Computed values

When the reaction HfCp(NMe2)3 → Hf(C5H5)(NMe2)2* + NMe2* (HfCp(NMe2)3 = (cyclopentadienyl)tris(dimethylamido)hafnium) at a full inhibitor layer of butyl(dimethylamino)dimethylsilane (bound by SiMe2(nBu)(NMe2) → SiC8H20N* + ½ H2; 1.9 per nm²) on bare ruthenium(0001) (1.57 nm² surface unit cell) is calculated with r²SCAN+rVV10 (remark: not checked against measurements; the inhibitors move aside, over an unknown barrier), the transition-state energy (relative to the separated reactants) is 1.96 eV, the activation barrier (from the adsorbed state) is 2.74 eV and the shift of the transition-state energy by the inhibitor (inhibited less uninhibited surface, each at its best site) is 4.45 eV.
We ran optB88-vdW//r²SCAN+rVV10 on the reaction [C5H7O2]* + Hf(MeCp)2Me2 → Me* + [C5H7O2]Hf(MeCp)2Me* (Hf(MeCp)2Me2 = dimethylbis(methylcyclopentadienyl)hafnium) at a full inhibitor layer of acetylacetone (enol) (bound by Hacac + OH* → C5H7O2* + H2O; 3.3 per nm²), less one molecule per cell, on amorphous HfO₂ with 6.7 OH per 100 Å² of surface (1.19 nm² surface unit cell) (remark: not checked against measurements; an unconfirmed saddle; one patch of a glass that a learned potential made) and found that its transition-state energy (relative to the separated reactants) is 1.16 eV and its activation barrier (from the adsorbed state) is 2.10 eV.
When the reaction SiH3(NSi2H6) → SiH3* + NSi2H6* at a full inhibitor layer of butanethiol (bound by BuSH → C4H9S* + ½ H2; 5.6 per nm²) on bare TiN(100) surface (1.78 nm² surface unit cell) is calculated with optB88-vdW//r²SCAN+rVV10 (remark: not checked against measurements; from a constrained structure, not a true saddle; the inhibitors move aside, over an unknown barrier; the reference layer relaxed to a lower form), the transition-state energy (relative to the separated reactants) is 4.54 eV, the activation barrier (from the adsorbed state) is 5.00 eV and the shift of the transition-state energy by the inhibitor (inhibited less uninhibited surface, each at its best site) is 6.13 eV.
When the reaction HfCl4 → HfCl3* + Cl* at a full inhibitor layer of octylphosphonic acid (bound by OctPO3H2 → PC8H18O3* + ½ H2; 5.4 per nm²), less one molecule per cell, on bare tungsten(110) (1.48 nm² surface unit cell) is calculated with rev-vdW-DF2//r²SCAN+rVV10 (remark: not checked against measurements; a structure isn't fully relaxed; the reference layer relaxed to a lower form; the top may be a constrained point on the way into the layer; the true top may be higher), the transition-state energy (relative to the separated reactants) is 1.79 eV and the shift of the transition-state energy by the inhibitor (inhibited less uninhibited surface, each at its best site) is 4.40 eV.